First-principles data

amorphous In-Zn oxide (In:Zn = 1:1), O atom (bonded to 3 In and 1 Zn; 2.89 Å from the defect) at an O vacancy holding two H (charge 0; as two H on metals; the missing O was bonded to 2 In and 2 Zn; nearest metals Zn at 2.0 Å, In at 2.1 Å, Zn at 2.5 Å, In at 2.7 Å and In at 3.4 Å) / DFT (r2SCAN) (remark: not checked against measurements; a learned potential made the glass; the structure isn't a minimum in HSE06; with the core hole its sign may differ) / initial-state O 1s binding energy relative to the average for oxygen in the defect-free film -0.02 eV / initial-state chemical shift of the O 1s XPS binding energy from the same atom's defect-free value 0.00 eV
N-decorated O vacancy near the interface of amorphous HfO2 on amorphous InGa3Zn2O8, distance from interface 1 into the amorphous InGa3Zn2O8: 1.4 Å / hybrid DFT (HSE06) (remark: one site in one model; a metastable level; the glass itself may hold the carrier; the defect moves or rebonds away from this site; a nearby site is lower; a lower state of another sort isn't counted; includes a wider rearrangement of the stack; an unsure charge correction; this method missed its lab check) / +3/+2 trap level above the valence band edge of amorphous InGa3Zn2O8 2.78 eV